First-principles data

Compound & Space group & Case & Functional & Remark & Result & experimental value \\
\hline
saturated AlN(101̄0) with one Al–NH₂ bond per topmost Al and one N–H bond per topmost N & - & band of the N-H stretch of hydrogen-bonded NH bonded to three Al (one mode per cell) at the reacting site after the step N-H* + N-Hf(NH2)3* → (N)2Hf(NH2)2* + NH3 (earlier: HfCl4 binds at N-H and loses Cl as HCl, then NH3 replaces the grafted group's Cl with NH2, releasing HCl (three times)), 0.9 nm² supercell & GGA-PBEsol & not checked against measurements; the product may have lower forms & infrared intensity (per cell, field normal to the surface) 35 km/mol & - \\
one Mn interstitial in porous carbon-doped oxide (SiCOH) with a methyl-to-Si ratio of 2/3 & - & charge state 0, averaged over cells & PBEsol on r2SCAN geometries & not checked against measurements; the glass is a bond-switching model & barrier to migrate 10 Å from its lowest site 1.56 eV & - \\
bare Si0.5Ge0.5(100), with buckled dimers (p(2×2)) & - & C atom (bonded to H and 2 C; one of 5 alike) of intact adsorbed aniline, coverage 0.82 per nm² & r2SCAN ΔSCF on r2SCAN+rVV10 geometries & not checked against measurements; one random arrangement of the alloy & initial-state part of the C 1s shift (relative to C bonded to H and 2 C in gaseous aniline, a mean over 5 such atoms) 1.67 eV & - \\
amorphous In-Ga-Zn-O (In:Ga:Zn = 1:2:1) & - & O atom (neighbours Ga at 1.83 Å (which has 3 O), Ga at 1.85 Å (5 O), Ga at 1.89 Å (5 O); 2.56 Å from the defect) at an O vacancy holding two H (charge 0; as two H on metals; the missing O was bonded to 2 Ga and 1 Zn; nearest metals Zn at 1.7 Å, Ga at 1.9 Å, Ga at 2.1 Å, Ga at 3.1 Å and Zn at 3.3 Å) & HSE06 on r2SCAN geometries & such values missed their lab check; a learned potential made the glass & quadrupole coupling C_Q of ¹⁷O 5.14 MHz; field-gradient asymmetry η 0.37 & - \\
Ni-segregated Cu(001)/TiN(001) coincidence interface & - & substitutional on Cu (0.9 Å from the interface plane, one solute per 0.83 nm²), 13:9 commensurate cells, misorientation 33.7°, TiN strains 1.5% and 1.5% & r2SCAN meta-GGA & not checked against measurements; an idealized interface, with no sites tried inside the TiN & segregation energy from a substitutional site in bulk Cu (negative if bound) -0.31 eV & - \\
hydrolytic cleavage of the yttrium–oxygen bond of the Y₂O₃ model compound Y(OH)₂(H₂O)-OY(OH)₂(H₂O) by H2O in an aqueous medium & - & 3 extra explicit H2O, pure water, hydrolysis reaction & LC-ωPBE-D3(BJ)/SMD//B3LYP-D4 & this method missed its lab check; the change with temperature is unreliable; the metal has fewer neighbors than in many solids, so may react far more easily than its film; the metal may hold too few waters; ωB97M-V's barriers on metals are below measured ones; forms with a further bridge, which can be much lower, were left out & log10 of the Eyring rate per bond in s⁻¹ (80 °C, in pure water) 7.2; log10 of the Eyring rate per bond in s⁻¹ (160 °C, in pure water) 8.0 & - \\
Ni & Fm3̄m, No. 225 & (775) surface plane, unreconstructed (111) vicinal & GGA-PBEsol & not checked against measurements & surface energy 2.47 J/m2 & Ni (Fm-3m): mean surface energy = 2.28 J/m² \\
amorphous InGaZnO₄ generated with a cooling rate of 270 K/ps & - & O atom (bonded to 1 In and 2 Ga; 2.89 Å from the defect) at an O vacancy (charge +2; the missing O was bonded to 1 In and 2 Ga; nearest metals Ga at 2.0 Å, In at 2.1 Å, In at 2.8 Å, Ga at 3.0 Å and Ga at 3.1 Å) & LAK on r2SCAN geometries & such values missed their lab check; a learned potential made the glass & quadrupole coupling C_Q of ¹⁷O 4.51 MHz & - \\
4H-SiC & P6₃mc, No. 186 & (B_C–Ge_Si) defect complex, 4H polytype, charge +1, spin 1, on the hexagonal site of Si and the quasi-cubic site of C, about C1 symmetry, nucleus: Si with 3 C at 1.87 to 1.89 Å and 1 B at 1.99 Å, 1.99 Å from the atom with the most spin & r2SCAN on HSE06 geometries & the ground state is unsure & net spin on the atom (in its Voronoi cell) 0.070 electrons & - \\
Cu substituting for Al at the coincidence interface of NiAl(110) with Ta-terminated WC-type TaN(0001) & - & A = 1.51 nm² per solute, coincidence lattice of 13:20 surface meshes, azimuthal rotation 16.1°, TaN strained by 1.5% and -0.6% & GGA-PBEsol & the same calculation in r2SCAN missed its lab check; an idealized interface, with no sites tried inside the TaN; the conductor would break within itself first & Rice-Wang change in the work of separation per solute atom (negative if embrittling) (solute on the TaN fracture surface) 1.96 eV & - \\
aqueous [VO(C6H4O2)(OH)2(H2O)]⁻ & - & distorted octahedral, singlet, ligand bound by 2 phenolic O; ligand, in any protonation state: catecholate & B3LYP-D4/C-PCM with no outer waters & - & highest harmonic wavenumber 3846 cm-1 & - \\
chlorine atom adsorbed on Al/Rh-terminated RhAl (110) at an Al(CH₃) precoverage of 6.9 per nm² & - & 1.01 nm² surface supercell & r2SCAN+rVV10//rev-vdW-DF2 & the same calculation in rev-vdW-DF2 missed its lab check on clean surfaces; the layer rearranges into a higher form than its reference, and a lower one may exist & adsorption energy (negative if bound) -2.65 eV; change in adsorption energy from the clean surface (positive if weaker) 1.04 eV & - \\
diffusion of the Al vacancy along the coincidence interface of NiAl(110) with O-terminated α-quartz SiO2(0001) & - & 15:8 heterointerface supercell, azimuthal angle 30°, misfit strain of 2.9% and 0.8% accommodated in SiO₂ & r2SCAN meta-GGA & this method missed its lab check; an idealized interface & migration barrier (along [001]) 2.43 eV; migration barrier (along [1-10]) 3.06 eV; migration barrier in the easiest direction minus the bulk's 0.44 eV; migration barrier in the easiest direction minus the bulk's, plus the segregation energy -0.90 eV & - \\
gallium dangling bond back-bonded to three N atoms with an H atom added, near the interface of Si₃N₄ on the polar faces of Al₀.₂₅Ga₀.₇₅N & - & Al₀.₂₅Ga₀.₇₅N side of interface 1 with Si₃N₄ (Al₀.₂₅Ga₀.₇₅N(0001), metal polarity), distance 0.6 Å & HISS & one site in one model; a lower structure may be missing; not checked against measurements & passivation reaction energy (negative if exothermic) exchanging atoms with H2 molecules (Fermi level at mid-gap of Al0.25Ga0.75N) -0.24 eV & - \\
PdSi & Pnma, No. 62 & isolated 1.68 nm thick (100) slab, 24 atomic layers thick, Si surface and Pd subsurface layers on each side, 0.97 Å apart before relaxation & r2SCAN meta-GGA & not checked against measurements & excess energy over the bulk crystal (0 K) 0.181 eV/atom; excess energy per nominal surface area (0 K) 1.64 J/m² & - \\
Al at the coincidence interface of Mo(110) with two sheets of graphene & - & one solute atom per 1.12 nm², matched at 16:22 surface cells, rotated by 6.2°, graphene strained by -0.1% and -2.6% & r2SCAN+rVV10 & not checked against measurements; an idealized interface, with no sites tried inside the graphene & free-surface segregation energy from a substitutional site in bulk Mo (negative if bound) (solute on the graphene fracture surface) 3.35 eV & - \\